First-principles data

K2SrMgI6 (Cmc21, no. 36), temperature: 300 | Boltzmann equation in PET-MAD, on a structure that the potential relaxed and DFT didn't | directionally averaged lattice contribution to the thermal conductivity at 300 K (MLFF + BTE) 0.22 W/(m·K) | lattice contribution to the thermal conductivity at 300 K, maximum over all directions (Boltzmann transport, machine-learnt potential) 0.26 W/(m·K) | lattice contribution to the thermal conductivity at 300 K, minimized over direction (Boltzmann equation, ML interatomic potential) 0.20 W/(m·K) | lattice thermal conductivity anisotropy ratio κ_max/κ_min at 300 K (BTE, machine-learned potential) 1.35 | orientation-averaged phonon thermal conductivity at 300 K excluding phonon-isotope scattering (BTE with MLIP force constants) 0.23 W/(m·K) | mean relative phonon linewidth at 300 K (BTE, machine-learning potential) 7.8 %
Nd2LuIn3O9 (P63cm), temperature: 300 | Boltzmann equation in PET-OMat, on a structure that the potential relaxed and DFT didn't | directionally averaged lattice contribution to the thermal conductivity at 300 K (MLFF + BTE) 8.08 W/(m·K) | lattice contribution to the thermal conductivity at 300 K, maximum over all directions (Boltzmann transport, machine-learnt potential) 9.45 W/(m·K) | lattice contribution to the thermal conductivity at 300 K, minimized over direction (Boltzmann equation, ML interatomic potential) 7.39 W/(m·K) | lattice thermal conductivity anisotropy ratio κ_max/κ_min at 300 K (BTE, machine-learned potential) 1.28 | orientation-averaged phonon thermal conductivity at 300 K excluding phonon-isotope scattering (BTE with MLIP force constants) 8.24 W/(m·K) | mean relative phonon linewidth at 300 K (BTE, machine-learning potential) 2.3 %
chalcopyrite BeSiAs2, temperature: 300 | Boltzmann equation in PET-OMAD (on a structure that the potential relaxed and DFT didn't) | directionally averaged lattice contribution to the thermal conductivity at 300 K (MLFF + BTE) 100.1 W/(m·K) | lattice contribution to the thermal conductivity at 300 K, maximum over all directions (Boltzmann transport, machine-learnt potential) 100.4 W/(m·K) | lattice contribution to the thermal conductivity at 300 K, minimized over direction (Boltzmann equation, ML interatomic potential) 99.9 W/(m·K) | lattice thermal conductivity anisotropy ratio κ_max/κ_min at 300 K (BTE, machine-learned potential) 1.00 | orientation-averaged phonon thermal conductivity at 300 K excluding phonon-isotope scattering (BTE with MLIP force constants) 100.8 W/(m·K) | mean relative phonon linewidth at 300 K (BTE, machine-learning potential) 0.2 %
beta-SrUO4, temperature: 300 | Boltzmann equation in PET-OMat, on a structure that the potential relaxed and DFT didn't | directionally averaged lattice contribution to the thermal conductivity at 300 K (MLFF + BTE) 1.60 W/(m·K) | lattice contribution to the thermal conductivity at 300 K, maximum over all directions (Boltzmann transport, machine-learnt potential) 2.02 W/(m·K) | lattice contribution to the thermal conductivity at 300 K, minimized over direction (Boltzmann equation, ML interatomic potential) 1.05 W/(m·K) | lattice thermal conductivity anisotropy ratio κ_max/κ_min at 300 K (BTE, machine-learned potential) 1.93 | orientation-averaged phonon thermal conductivity at 300 K excluding phonon-isotope scattering (BTE with MLIP force constants) 1.60 W/(m·K) | mean relative phonon linewidth at 300 K (BTE, machine-learning potential) 5.0 %
NaZnP (P63/mmc, no. 194), temperature: 300 | Boltzmann equation in PET-MAD, on a structure that the potential relaxed and DFT didn't | directionally averaged lattice contribution to the thermal conductivity at 300 K (MLFF + BTE) 3.31 W/(m·K) | lattice contribution to the thermal conductivity at 300 K, maximum over all directions (Boltzmann transport, machine-learnt potential) 4.44 W/(m·K) | lattice contribution to the thermal conductivity at 300 K, minimized over direction (Boltzmann equation, ML interatomic potential) 1.04 W/(m·K) | lattice thermal conductivity anisotropy ratio κ_max/κ_min at 300 K (BTE, machine-learned potential) 4.29 | orientation-averaged phonon thermal conductivity at 300 K excluding phonon-isotope scattering (BTE with MLIP force constants) 3.38 W/(m·K) | mean relative phonon linewidth at 300 K (BTE, machine-learning potential) 2.7 %
KNaBe2Sb2 (P-6m2, no. 187), temperature: 300, grain: 50 | Boltzmann equation in PET-MAD, on a structure that the potential relaxed and DFT didn't | directionally averaged lattice contribution to the thermal conductivity at 300 K (MLFF + BTE) 8.08 W/(m·K) | lattice contribution to the thermal conductivity at 300 K, maximum over all directions (Boltzmann transport, machine-learnt potential) 11.30 W/(m·K) | lattice contribution to the thermal conductivity at 300 K, minimized over direction (Boltzmann equation, ML interatomic potential) 1.63 W/(m·K) | lattice thermal conductivity anisotropy ratio κ_max/κ_min at 300 K (BTE, machine-learned potential) 6.95 | orientation-averaged phonon thermal conductivity at 300 K excluding phonon-isotope scattering (BTE with MLIP force constants) 8.18 W/(m·K) | mean relative phonon linewidth at 300 K (BTE, machine-learning potential) 1.3 %
BaAl2F8 (C2/m), temperature: 300 | Boltzmann equation in PET-OMAD (on a structure that the potential relaxed and DFT didn't) | directionally averaged lattice contribution to the thermal conductivity at 300 K (MLFF + BTE) 2.20 W/(m·K) | lattice contribution to the thermal conductivity at 300 K, maximum over all directions (Boltzmann transport, machine-learnt potential) 3.00 W/(m·K) | lattice contribution to the thermal conductivity at 300 K, minimized over direction (Boltzmann equation, ML interatomic potential) 0.80 W/(m·K) | lattice thermal conductivity anisotropy ratio κ_max/κ_min at 300 K (BTE, machine-learned potential) 3.55 | orientation-averaged phonon thermal conductivity at 300 K excluding phonon-isotope scattering (BTE with MLIP force constants) 2.20 W/(m·K) | mean relative phonon linewidth at 300 K (BTE, machine-learning potential) 6.7 %
Na2AuP (Cmcm, no. 63), temperature: 300 | Boltzmann equation in PET-MAD (on a structure that the potential relaxed and DFT didn't) | directionally averaged lattice contribution to the thermal conductivity at 300 K (MLFF + BTE) 1.30 W/(m·K) | lattice contribution to the thermal conductivity at 300 K, maximum over all directions (Boltzmann transport, machine-learnt potential) 1.30 W/(m·K) | lattice contribution to the thermal conductivity at 300 K, minimized over direction (Boltzmann equation, ML interatomic potential) 1.20 W/(m·K) | lattice thermal conductivity anisotropy ratio κ_max/κ_min at 300 K (BTE, machine-learned potential) 1.04 | orientation-averaged phonon thermal conductivity at 300 K excluding phonon-isotope scattering (BTE with MLIP force constants) 1.30 W/(m·K) | mean relative phonon linewidth at 300 K (BTE, machine-learning potential) 5.6 %